Sc2 Se6 Sn1 (space group P3̄1m) by r²SCAN+rVV10 → formation energy per atom -1.0 eV atom⁻¹